First-principles data

LaPdNi3B in P6/mmm, neutral Pd-on-La antisite (18-fold site), 36-atom cell, from the pure elements
functional: HSE06
remark: doubtful: it includes the strain energy of another functional's geometry
defect formation enthalpy ΔH_f: 1.06 eV

AlCSc2Y in No. 123, neutral Al_i, 30-atom cell, from the pure elements
functional: WC
remark: doubtful: it includes the strain energy of another functional's geometry
defect formation enthalpy ΔH_f: 0.85 eV

Au2Ga2In in No. 194, neutral v_Au, 30-atom cell, from the pure elements
functional: PBEsol
defect formation enthalpy ΔH_f: 1.46 eV

Ge2RhSiSr in No. 107, neutral Rh_i, 25-atom cell, from the pure elements
functional: r2SCAN+D3(BJ)
remark: doubtful: it includes the strain energy of another functional's geometry
defect formation enthalpy ΔH_f: 0.73 eV

ordered Ga0.8Al0.2As in No. 8, neutral As_Ga (site 4 of 4), 30-atom cell, from the pure elements
functional: MS2
remark: doubtful: it includes the strain energy of another functional's geometry
defect formation enthalpy ΔH_f: 2.28 eV

Mo2NbW in No. 123, neutral Mo_Nb, 32-atom cell, from the pure elements
functional: PET-MAD-S 1.6 (machine-learned potential)
defect formation enthalpy ΔH_f: 0.26 eV

IrNb2Ta in No. 131, neutral Ir_Ta, 32-atom cell, from the pure elements
functional: HSE06
remark: doubtful: it includes the strain energy of another functional's geometry
defect formation enthalpy ΔH_f: 0.09 eV

M-carbon (C), neutral v_C (site 4 of 4), 32-atom cell, from the pure elements
functional: MACE-MPA-0 (machine-learned potential)
defect formation enthalpy ΔH_f: 4.62 eV

Co2Hf5Sb in No. 69, neutral Hf_Co, 32-atom cell, from the pure elements
functional: PBEsol
remark: doubtful: it relaxed to a cell whose proportions differ from the given one's by over 8%
defect formation enthalpy ΔH_f: 2.40 eV

Ge2S3Sb in No. 2, neutral v_Sb, 36-atom cell, from the pure elements
functional: BEEF-vdW
remark: doubtful: it includes the strain energy of another functional's geometry
defect formation enthalpy ΔH_f: -0.17 eV

ordered Fe3Ge0.5Si0.5 in No. 123, neutral v_Fe (next to 8 Fe, 2 Ge and 2 Si), 32-atom cell, from the pure elements
functional: N12
remark: doubtful: it includes the strain energy of another functional's geometry
defect formation enthalpy ΔH_f: 1.80 eV

N6Zn in No. 1, neutral Cl_i, 28-atom cell, Zn-rich
functional: LDA
remark: doubtful: it includes the strain energy of another functional's geometry
defect formation enthalpy ΔH_f: 0.00 eV